Computed values

monoclinic ZnNi4O5 (C2/m, #12) / r2SCAN+U / mean linear thermal expansion at 300 K in the full quasi-harmonic approximation by r2SCAN+U 10.7 10⁻⁶/K / share of the positive part of the expansion at 300 K that modes with a negative Grüneisen parameter cancel, by r2SCAN+U 0.00 %
wolframite-type manganese(II) molybdate / r2SCAN+U / mean linear thermal expansion at 300 K in the full quasi-harmonic approximation by r2SCAN+U 9.6 10⁻⁶/K / share of the positive part of the expansion at 300 K that modes with a negative Grüneisen parameter cancel, by r2SCAN+U 0.00 %
Na4Cu3FeO8 (R-3m) / r2SCAN+U / mean linear thermal expansion at 300 K in the full quasi-harmonic approximation by r2SCAN+U 15.0 10⁻⁶/K / share of the positive part of the expansion at 300 K that modes with a negative Grüneisen parameter cancel, by r2SCAN+U 0.00 %
orthorhombic Mg2CoV2O8 (Cmce, #64) / r2SCAN+U / mean linear thermal expansion at 300 K in the full quasi-harmonic approximation by r2SCAN+U 8.4 10⁻⁶/K / share of the positive part of the expansion at 300 K that modes with a negative Grüneisen parameter cancel, by r2SCAN+U 0.00 %